{"compound": "Sr2Sn2As2P", "space_group": "C2/m", "method": "r²SCAN+rVV10", "worst-axis resistivity scaling figure of merit ρ0 × λ [×10⁻¹⁶ Ω m²]": 128}
{"compound": "LuNbB₄", "space_group": "P6/mmm", "method": "r2SCAN meta-GGA", "worst-axis resistivity scaling figure of merit ρ0 × λ [×10⁻¹⁶ Ω m²]": 31.6}